Simulation summary

According to MVS, Ta$_{2}$K$_{3}$AsO$_{9}$ (space group P-3m1) (remark: doubtful) has a hole effective mass (harmonic mean over directions) of 1.359 m0.
According to SCAN, the aluminum telluride AlTe (space group Fm-3m) (-0.75% axial strain in the [001] direction) has an average DOS within approximately ±0.2 eV of the Fermi level of 0.418 states/eV per atom, a mean Fermi velocity ⟨v$_{F}$⟩ of 10.40 10⁵ m/s, a total energy per atom referenced to zero strain of 0.377 meV per atom and a uniaxial stress σ (positive in tension) of -0.732 GPa.
At the HSE level, intermetallic Sc$_{9}$Hf$_{2}$Zr (space group Immm) (-1.5% axial strain in the [010] direction) shows a calculated bandgap energy of 0.0 eV.
At the LDA level, Hf2TiSe6 (space group R-3) (remark: doubtful: it includes the strain energy of another functional's geometry) shows an enthalpy of formation of -1.2 eV per atom.
According to GGA-PBEsol, intermetallic LiNbIrGa (space group F-43m) has an enthalpy of formation of -0.6 eV per atom.
At the GGA-PBEsol level, intermetallic Ca$_{2}$Mg$_{3}$Al (space group R-3m) shows a lowest zone-centre optic mode frequency (negative when imaginary) of 125.2 1/cm, a ρ$_{ph}$(300 K) in the ab plane of 17.63 μΩ-cm, a phonon-induced electrical resistivity in the c direction at room temperature of 11.98 μΩ-cm, a total EPC strength λ of 0.316 and an electronic mean free path at room temperature of 9.354 nm.
At the r²SCAN level, GaB4P4Sb (space group I-4) shows a bulk modulus of 135 GPa.
According to WC, intermetallic GaSn (space group C2/m) (remark: doubtful) has a mean Fermi velocity ⟨v$_{F}$⟩ of 12.97 10⁵ m/s.